DD-PBE0 on HSE06 geometries run on alpha-Al2O3 in R-3c, P on Al's site, charge -3, spin 1/2, about C1 symmetry, nucleus: Al with 6 O at 1.83 to 1.98 Å, 4.49 Å from the atom with the most spin (remark: this charge is never the stable one; the isotropic part lacks core polarization) finished: isotropic ²⁷Al hyperfine coupling a = 17.9 MHz, axial ²⁷Al hyperfine coupling b (A∥ = a + 2b) = 1.18 MHz
DD-PBE0 on HSE06 geometries run on wurtzite AlN, carbon atom occupying a nitrogen lattice site, charge 0, spin 1/2, about Cs symmetry, nucleus: Al with 3 N at 1.89 Å and 1 C at 1.93 Å, 1.93 Å from the atom with the most spin (remark: the isotropic part lacks core polarization) finished: isotropic ²⁷Al hyperfine coupling a = -22.9 MHz, axial ²⁷Al hyperfine coupling b (A∥ = a + 2b) = 0.99 MHz